Simulation summary

| crystal | case | expt. | method | surface energy [J/m²] |
|---|---|---|---|---|
| (001) Au surface | thickness t = 4.2 Å | Au (fcc, Fm-3m): mean surface energy 1.4 J/m² (solid surface tension) | PBE | 0.92 |